crystal & symmetry & system & functional & remark & result \\
\hline
Li3AsO4 & P-43n & -1.5% biaxial strain in the (001) plane & PBE0-1/3 & - & theoretical smallest valence-to-conduction band gap at the same k-point 7.689 eV; median energy of optical excitations 14.12 eV \\
B3N2P & Fmm2 & at 1 GPa & HSE06+D3(BJ) & - & theoretical band-gap energy 1.1 eV \\
Rh3Li2NaSe6 & R-3 & - & HSE06 hybrid DFT & - & formation enthalpy -0.9 eV atom⁻¹ \\
Sc2GeSe4 & Fd-3m & - & HSE06 hybrid DFT & doubtful & me* 0.47 m₀ \\
NiPd9Sb2 & P4/mmm & - & PET-OMat-S (machine-learned potential) & - & bulk modulus B0 149 GPa \\
GeSb6S10 & R-3m & (0001) in-plane biaxial strain of +1.5% & rev-vdW-DF2 & - & theoretical smallest valence-to-conduction band gap at the same k-point 0.253 eV \\
CuPdSn6 & R-3 & - & optB88-vdW & - & electronic density of states near the Fermi level (within about 0.2 eV) 0.419 states/eV per atom \\
HfYNO2 & I2_12_12_1 & at 5 GPa & DFT (PBEsol) & - & directionally averaged hole effective mass (harmonic mean) 0.994 m₀ \\
IrNTe & P2_1/c & - & mBEEF & - & me* 0.62 m₀ \\
Ni2IrW & I4/mmm & - & PET-OMat-S (machine-learned potential) & without LO-TO splitting & highest optical phonon frequency at Γ 230 1/cm \\
RhCo4Ir3 & P4mm & at 4.5 GPa & DFT (PBEsol) & - & electronic density of states near the Fermi level (within about 0.2 eV) 1.251 states/eV per atom; spin polarization near EF -13.15 %; largest atomic spin magnetic moment 1.637 Bohr magnetons \\
VTaTi2Ge2 & Immm & - & SG4 & - & volume 16 Å³ per atom \\